solid Ti2(dmap)2(OiPr)6, molecular crystal, space group P-1, 2 formula units per primitive cell, hypothetical packing copied from the Zr analogue, an ordered model of a disordered crystal / rev-vdW-DF2 / average Ti–O bond length: 1.980 Å / average Ti–N bond length: 2.697 Å / mean bridged Ti-Ti distance: 3.036 Å / shortest H···H contact between neighboring molecules: 2.07 Å / shortest intermolecular C···H distance: 2.78 Å / shortest C···C contact between neighboring molecules: 3.57 Å